First-principles data

formula & space group & case & theory & remark & result \\
\hline
m-hafnium oxide & - & Be_Hf, defect charge of 0 & r²SCAN & such values missed their lab check; metastable, as the same atoms form a lower defect & initial-state O 1s core-level shift ΔEB with respect to the perfect crystal for the atom at 1.7 Å from the defect centre -0.07 eV; O 1s binding energy shift from the defect-free crystal in the initial-state approximation, for one atom 1.8 Å from the defect centre (lower value of 2 site types at this distance) -0.12 eV; O 1s BE shift vs. defect-free bulk in the initial-state approximation (single atom 1.8 Å from the defect centre, higher-valued of 2 environments at this distance) 0.06 eV; initial-state O 1s core-level shift ΔEB with respect to the perfect crystal for the atom at 2.3 Å from the defect centre 1.50 eV; initial-state O 1s core-level shift ΔEB with respect to the perfect crystal for the atom at 2.4 Å from the defect centre 2.02 eV; O 1s binding energy shift from the defect-free crystal in the initial-state approximation, for one atom 2.7 Å from the defect centre (lower value of 2 site types at this distance) -0.64 eV \\
gas-phase dissociative electron attachment e⁻ + SiF3(iPr-amd) → SiF3 + iPr-amd⁻ & - & iPr-amd: N,N'-diisopropylacetamidinato & PBE0-D3(BJ)//ωB97X-D3(BJ) & not checked against measurements & reaction threshold energy from thermochemistry at 0 K 2.86 eV \\
clean (110) surface of molybdenum & - & band of the symmetric stretch of H bonded to Mo and Si (mixed with the antisymmetric stretch of H bonded to Mo and Si; 2 modes per cell) at the reacting site after the step SiH3(NiPr2) → SiH3* + NiPr2*, 1.1 nm² per periodic cell & PBEsol & such values missed their lab check in r2SCAN+rVV10; the product may have lower forms & intensity-weighted average harmonic wavenumber 1548 1/cm \\
pre-reaction complex for the gas-phase abstraction reaction Ga(CH₃)₃ + F → Ga(CH₂)(CH₃)₂ + HF & - & S = 1/2 & ωB97X-D3(BJ) & - & entropy with respect to the infinitely separated reactants (298 K, 1 bar) -97.3 J/(mol K); r(Ga–F) for the extra bond linking the two reactants 1.79 Å; MBO(Ga–F) for the additional bond between reactants 1 and 2 0.90; q_Hirshfeld (first reactant fragment) 0.35 e; integrated spin density on the atoms of reactant 1 0.99 \\
amorphous Ga-Zn oxide (Ga:Zn = 2:1) & - & Zn atom (with a share of the trapped electrons; neighbours O at 1.94, 1.96 and 2.25 Å; nearest metal Zn at 2.42 Å; 1.64 Å from the defect) at an O vacancy (charge 0; the missing O was bonded to 2 Ga and 2 Zn; nearest metals Zn at 1.6 Å, Zn at 1.6 Å, Ga at 1.9 Å, Ga at 2.5 Å and Ga at 3.5 Å) & r²SCAN & a learned potential made the glass & increase in s-electron count within the atomic sphere relative to the same atom without the defect 0.05 \\
reaction Rh(EtCp)(CO)2* → Rh(CO)2* + (EtCp)* on Rh(111) & - & - & harmonic transition-state theory on rev-vdW-DF2 & this method missed its lab check on barriers; a ligand is bound by another atom than usual; it probably has a faster way to split; DFT didn't follow the whole path & common logarithm of the rate constant of the back reaction in s⁻¹ per site, at 300 °C and unit coverages 4.5 \\
gallium phosphide & - & Au_Ga, net charge +1, spin state S = 3/2, defect symmetry ~Td & PBEsol on HSE06 geometries & the ground state is unsure; a mean over unlike nuclei or directions; not a gapped ground state in this method & summed spin population Σρ(Au) 0.42 electrons; summed spin population Σρ(Ga) 0.39 electrons; summed spin population Σρ(P) 2.19 electrons \\
3C-SiC:Mg (F-43m, 1.56% of Si sites, [Mg] = 7.6×10²⁰ cm⁻³) & - & neutral dopants arranged periodically, fixed undoped r2SCAN cell, without spin-orbit interaction & LAK on r2SCAN geometries & not checked against measurements & conduction-band shift ΔEc relative to the undoped crystal, aligned at the host cores 0.049 eV; CBM spectral weight 99 %; Mg character of the CBM 0.4 %; difference in conduction band edge energy between spin channels (minority minus majority) -0.002 eV \\
a-In-Zn-O (cation ratio In:Zn = 1:5) & - & Zn atom (bonded to 4 O; 3.72 Å from the defect) at an O vacancy (charge 0; the missing O was bonded to 2 In and 2 Zn; nearest metals In at 1.2 Å, Zn at 2.0 Å, In at 2.5 Å, Zn at 2.7 Å and Zn at 3.6 Å) & LAK on r2SCAN geometries & such values missed their lab check; a learned potential made the glass & zinc-67 quadrupolar coupling C_Q 9.0 MHz \\
wurtzite GaN & P63mc & Pd on Ga's site, charge 0, spin 3/2, about C3v symmetry, nucleus: N with 4 Ga at 1.94 to 1.95 Å, 4.92 Å from the atom with the most spin, mean of 6 alike & HSE06 & - & ¹⁴N HFC principal value Aii (lowest in magnitude) 0.74 MHz; principal component of A(¹⁴N) with the second-largest magnitude 0.74 MHz; ¹⁴N HFC tensor principal value of greatest magnitude 1.69 MHz; core polarisation term of the ¹⁴N isotropic HFCC -0.26 MHz \\
excess fluorine atom in a-Ta₅₀Si₂₀N₃₀ & - & averaged over structural models, ZPE neglected & PBEsol on rescaled r2SCAN geometries & not checked against measurements; a most stable site has a host atom moved to another place, and a lower one may have been missed; the glass itself settled at a site, which makes this unsure; a learned potential made the glass & lowest site solution energy per atom referenced to gaseous F₂ -3.17 eV \\
rutile SnO₂, clean (110) surface & - & ordered monolayer of the phosphonic acid C7H9O3P (R-PO(OH)2 → RPO3H* + H*, R = benzyl, H* on a surface anion) & rev-vdW-DF2 & not checked against measurements; sensitive to the slab's thickness; a small difference, which magnifies errors; at one density or more, a proton has passed between the heads, so the equation gives their average form; at one density or more, protons moved, so the layer isn't quite the equation's product & ΔE per added molecule (2.33 → 3.11 molecules/nm², ΔE < 0 favorable) -2.2 eV \\
MgZn₇Se₈ & F4̄3m, #216 & Pd_Zn, ordered-alloy cell, site 4b, Se coordination number 4, mean interatomic distance to these Se atoms 2.47 Å & r2SCAN with HSE06 band edges & less sure for a partly filled d or f shell; the host's gap may be too narrow & trap level Et − Ev (+/0) 0.60 eV; trap depth Ec − Et (+/0) 1.90 eV; trap level Et − Ev (0/-) 1.47 eV; trap depth Ec − Et (0/-) 1.03 eV \\
platinum dialuminide & Fm3̄m, #225 & Oᵢ–V_Al center & RPBE + defect scattering theory & not checked against measurements; a host atom left its site as it relaxed; spin-orbit coupling would change it; only metastable, as the same atoms are lower as a pair; another form has nearly the same energy & residual resistivity increase per at.% of defects, dilute limit 13.9 μΩ cm per at.% \\
rutile titanium dioxide & P4₂/mnm, #136 & F_O–F_O center, charge +1, spin 1/2, about C1 symmetry, nucleus: O with 3 Ti at 1.86 to 2.04 Å, 2.04 Å from the atom with the most spin & r2SCAN on HSE06 geometries & this charge is never the stable one; in a test radical the isotropic part was over 25% off the all-electron value & isotropic ¹⁷O hyperfine constant A_iso 3.32 MHz; anisotropic ¹⁷O hyperfine coupling constant b (A∥ = a + 2b) -1.77 MHz \\
dissociation of adsorbed N₂O into adsorbed N₂ and O on CO-precovered Ir(111) (7.8 CO per nm²) & - & slab cell with a surface area of 1.03 nm² & harmonic transition-state theory on rev-vdW-DF2 & this method missed its lab check on clean surfaces' barriers; the layer rearranges into a higher form than its reference, and a lower one may exist & lg(k_fwd/s⁻¹) at 200 °C 12.9; lg(k_fwd/s⁻¹) at 300 °C 12.9; lg(k_fwd/s⁻¹) at 400 °C 12.9 \\